Simulation summary

[optB88-vdW] 3R-Nb2CS2, two-dimensional (2D) nanosheet, 3-layer slab: work function = 5.75 eV
[DFT (PBEsol)] fcc Fe [Fm-3m], (001) surface, 3.5 Å film (remark: not the ground state): work function = 4.53 eV [measured: Fe (γ, Fm-3m): work function = 4.31 eV (thermionic)]